ZnPb in P-6m2; PBE+D3(BJ)+SOC; density of states within about 0.2 eV of the Fermi level 0.398 states/eV per atom
orthorhombic W2Mo in Fmmm, no. 69, +1.5% uniaxial strain parallel to [010]; DFT-r2SCAN; density of states within about 0.2 eV of the Fermi level 0.444 states/eV per atom; mean Fermi velocity 7.865 10⁵ m/s; uniaxial stress, positive in tension 6.045 GPa
V4Zn5 in I4/mmm, -1.6% biaxial strain in the (001) plane; DFT-PBEsol; density of states within about 0.2 eV of the Fermi level 0.715 states/eV per atom; energy relative to the unstrained cell 2.958 meV/atom; mean in-plane stress, positive in tension -1.911 GPa
tetragonal FePt2Ni3 in P4/mmm, no. 123, +1% equibiaxial strain in (001); DFT-PBEsol; density of states within about 0.2 eV of the Fermi level 1.324 states/eV per atom; spin polarisation near the Fermi level -54.97 %; largest spin moment on one atom 2.759 μB; energy relative to the unstrained cell 1.906 meV/atom; mean in-plane stress, positive in tension 2.339 GPa